solid C9H18N3O6Sb (SMILES CN(C)C(=O)[O][Sb]([O]C(=O)N(C)C)[O]C(=O)N(C)C), molecular crystal, SG P21/c, 4 f.u./primitive cell; r²SCAN-D4//rev-vdW-DF2 (remark: the same calculation in rev-vdW-DF2 missed its lab check on differences between like compounds); static sublimation energy (no vibrations) 141.1 kJ/mol; sublimation enthalpy at 298 K (estimated as the static energy minus 2RT) 136.2 kJ/mol; D4 dispersion part of the static sublimation energy 76.6 kJ/mol
pristine (0001) face of beta-Si<sub>3</sub>N<sub>4</sub>, band of the C-H stretch of CH3 bonded to C (mixed with the C-H stretch of CH2 bonded to C and N; the 2nd highest in wavenumber of 3 such; one mode per cell) at the reacting site after the step Hf(NEtMe)4 → Hf(NEtMe)3* + NEtMe*, 1.5 nm² per periodic cell; r²SCAN+rVV10 (remark: not checked against measurements; the product may have lower forms); infrared intensity (per cell, field normal to the surface) 8.2 km/mol
aqueous [Si(C6H4O2)(OH)3]⁻, trigonal bipyramidal, singlet, ligand bound by 2 phenolic O; ligand, in any protonation state: catecholate; ωB97M-V/SMD//B3LYP-D4 with 12 explicit outer waters; total intrinsic atomic orbital charge on the outer waters -0.29 e
diamond cubic Si, V<sub>Si</sub>-mediated N<sub>Si</sub> diffusion, path: the lowest for long-range travel, charge -1; DFT-r2SCAN (remark: it may have changed its form; this method missed its lab check); migration barrier at -2% biaxial strain in the (001) plane in the most favourable orientation 2.779 eV
wurtzite Al0.67Sc0.33N with Gd on 4.17% of the cation sites, stress-free, one quasi-random Al30Sc16Gd2N48 cell, uniform polarization reversal through the layered hexagonal structure; r²SCAN+rVV10; spontaneous polarization (half the charge switched along c) 106.3 μC/cm²; mean travel of the anions relative to the cations 1.034 Å; effective charge of an anion over its travel -3.02 e
Cu<sub>2</sub>O(100) surface bearing 5.6 bridging OH groups per nm², representing the native oxide of copper, inhibitor layer of (dimethylamino)trimethylsilane (bound by SiMe3(NMe2) + H* → SiC3H9* + C2H7N), in-plane cell area 1.43 nm²; HSE06-D3(BJ)//r²SCAN+rVV10 (remark: r2SCAN+rVV10 missed its lab check on layers' densities and losses); saturation coverage (until sites run out or further molecules gain over 0.5 eV less than the first) 2.8 molecules per nm²
amorphous SiO<sub>2</sub> surface bearing 4.1 OH groups per nm², reaction [CH3O3S]* + HfCp(NMe2)3 → NMe2* + [CH3O3S]Hf(C5H5)(NMe2)2 (HfCp(NMe2)3 = (cyclopentadienyl)tris(dimethylamido)hafnium) at a full inhibitor layer of methanesulfonic acid (bound by MeSO3H + OH* → CH3SO3* + H2O; 3.4 per nm²), less one molecule per cell,, in-plane cell area 1.45 nm²; ωB97M-V//r²SCAN+rVV10 (remark: not checked against measurements; one patch of a glass that a learned potential made; the slab has a lower form); transition-state energy (relative to the separated reactants) -0.42 eV; activation barrier (from the adsorbed state) 0.40 eV; reaction energy (from the separated reactants to the adsorbed products) -1.49 eV; reaction energy (from the separated reactants to the separated products) -0.77 eV
one adsorbed Co atom on an Ag(111) substrate; DFT-PBEsol (remark: the same calculation in r2SCAN+rVV10 missed its lab check on metal adatoms); adsorption energy from the free atom (negative if bound) -2.785 eV